DFT results

At the HSE level, a complex of a S atom occupying an O lattice site and an Ag atom occupying a Zn lattice site in zinc monoxide (ZnO) (most stable configuration of each charge state) (remark: not checked against measurements) shows a change in formation energy at a hydrostatic volume change of -1.5% (charge 0) of 243 meV, a change in formation energy at a hydrostatic volume change of +1.5% (charge 0) of -236 meV, a change in formation energy at -2% biaxial strain in the (001) plane (charge 0) of 494 meV, a change in formation energy at +2% biaxial strain in the (001) plane (charge 0) of -503 meV, a change in formation energy at -1% strain under uniaxial stress along [100] in the most favourable orientation (charge 0) of 67 meV and a change in formation energy at +1% strain under uniaxial stress along [100] in the most favourable orientation (charge 0) of -75 meV.

According to rev-vdW-DF2//r2SCAN+rVV10, the reaction H* + H* → H2(g) (recombinative desorption) at facing atoms of two dimer rows (Ge-H and Ge-H) on otherwise clean germanium (001)-(2×1) surface (2.56 nm² surface cell) (remark: not checked against measurements) has a reaction energy (to the separated products) of 0.48 eV, a reaction energy (to the adsorbed products, before desorption) of 0.42 eV and a desorption energy of the gaseous product of 0.06 eV.

According to r2SCAN with HSE06 band edges, an Ag atom occupying a Hf lattice site in hafnium(IV) oxide (HfO$_2$) (P4$_2$/nmc) has a zero phonon line (electron capture at charge -2) of 3.93 eV, a relaxation energy (electron capture at charge -2) of 1.31 eV, a mean phonon energy (electron capture at charge -2) of 52 meV, a lower bound on the Huang Rhys factor (electron capture at charge -2) of 25.1, a classical barrier to nonradiative capture (electron capture at charge -2) of 1.31 eV and an emission width at 300 K (electron capture at charge -2) of 0.70 eV.

At the r2SCAN-D4/SMD//B3LYP-D4 with no outer waters level, the aqueous conversion of [VO(C6H4O2)(H2O)3] (distorted octahedral, doublet, ligand bound by 2 phenolic O) to [VO(C6H4O2)(H2O)2] (square pyramidal, doublet, ligand bound by 2 phenolic O) (balanced by liquid water; ligand, in any protonation state: catecholate) (remark: not checked against measurements) shows a standard Gibbs energy change at 25 °C of -2.9 kJ/mol.

At the r²SCAN level, migration of the Sn interstitial in molybdenum monophosphide (MoP) (P$\bar{6}$m2) (remark: not checked against measurements) shows a migration barrier (within the (001) plane) of 3.11 eV, a migration barrier (in all three dimensions) of 3.26 eV, a solution energy at the highest saddle (against bulk Sn) of 10.74 eV, an energy of the true interstitial above the lowest form, where it takes a host atom's site of 2.91 eV and a migration barrier as a true interstitial, never resting on a host atom's site of 0.36 eV.

According to r2SCAN on r2SCAN+rVV10 geometries, the adsorbed product of the step BCl3 → BCl2* + Cl* on bare W(110) (coverage 0.88 per nm²) (remark: the product may have lower forms) has a work function with the adsorbate of 4.62 eV.

At the B3LYP-D4/C-PCM level, H$_3$PO$_4$-mediated hydrolytic cleavage of the Si–H bond of SiH$_3$-H in water (explicit solvation by 3 extra waters, 1 molar etchant, direct channel, not via an adduct) (remark: this method missed its lab check) shows a Gibbs energy rise at 25 °C (between the two points that set ωB97M-V's barrier) of 131.0 kJ/mol.

At the HSE level, a complex of a Zr atom occupying an Al lattice site and a Ca atom occupying an Al lattice site in alpha-aluminum(III) oxide (R$\bar{3}$c) (charge -1, spin 1/2, about C3 symmetry, nucleus: O with 3 Al at 1.82 to 1.97 Å and 1 Zr at 2.08 Å, 2.08 Å from the atom with the most spin, mean of 3 alike) (remark: the sign means little, as η is near 1) shows a quadrupole coupling eQVzz/h of ¹⁷O of 2.70 MHz and a field-gradient asymmetry η of 0.90.